gaseous CrO3 (name: chromium trioxide) was studied in binary-encounter-Bethe (BEB) theory on G0W0 levels//ωB97X-D3(BJ) (remark: not checked against measurements), where its σ$_{ion}$ (total, electron impact, 100 eV) equals 7.83 Å², its σ$_{ion}$ (total, electron impact, 200 eV) equals 6.97 Å², its σ$_{ion}$ (total, electron impact, 500 eV) equals 4.51 Å² and its σ$_{ion}$ (total, electron impact, 1000 eV) equals 2.85 Å².

gaseous AlHBr2 (name: dibromohydridoaluminium) was studied in binary-encounter-Bethe (BEB) theory on G0W0 levels//ωB97X-D3(BJ) (remark: not checked against measurements), where its σ$_{ion}$ (total, electron impact, 100 eV) equals 10.7 Å², its σ$_{ion}$ (total, electron impact, 200 eV) equals 7.90 Å², its σ$_{ion}$ (total, electron impact, 500 eV) equals 4.36 Å² and its σ$_{ion}$ (total, electron impact, 1000 eV) equals 2.57 Å².